crystal; space group; case; functional; result
(105) ordered RhIn₀.₂Ga₀.₈ surface; P4/mmm; -; r2SCAN; vacuum work function 4.85 eV
Rb4HgSe3; Cc; (010) surface; the study of adsorption in HSE06 (starting from r2SCAN+rVV10's structures); H adsorption energy (HSE06) 0.52 eV
K2ZnSnTe4; I-42m; (211) surface; r2SCAN; surface energy σ 0.28 J/m2
ordered BeSnAs₀.₅P₁.₅; C2; nickel incorporated on the tin sublattice; the study of a defect in HSE06 (with r2SCAN's lattice and size correction); deepest defect level from the nearest band edge (HSE06) 0.62 eV
(001) Ag₂MgGeTe₄ surface; I4̄2m; -; r2SCAN; surface energy σ 0.23 J/m2
GeMo₄S₈; F4̄3m; -; HSE06; theoretical direct gap E_g^dir 1.09 eV
Rh2Zn3Sn2; P63/mmc; -; r2SCAN; average volume per atom 16.9 Å^3/atom
Mg₃TiO₂(BO₃)₂; P2₁/m; -; r2SCAN; net magnetic moment μ 0.00 μ_B/atom
ordered AgAlSe₀.₁₂₅S₁.₈₇₅; C2; -; r2SCAN; ΔH_f -0.91 eV per atom
CuIn2AsS2; I-4m2; interstitial Li; the study of a defect (r2SCAN, against HSE06's band edges); "defect formation energy at mid-gap under the most favorable growth conditions 0.74 eV; interstitial E_f at E_F = E_g/2 (elemental chemical potential) -1.23 eV"
Ba₆ZrS₈; Fm3̄m; start: r²SCAN; G0W0@r2SCAN; "minimum direct G0W0 band gap (r2SCAN starting point) 3.83 eV; lowest direct bandgap relative to the fundamental bandgap (one-shot GW from r2SCAN) 0.00 eV"
Cu₈HgMn₇O₁₆; P1̄; -; r2SCAN+U; "maximum local magnetic moment 3.47 μB; magnetic polarization J 0.82 T; spin polarization ratio at the Fermi energy (absolute value) 100 %; E(lowest non-FM order) − E(FM) 6 meV per magnetic atom"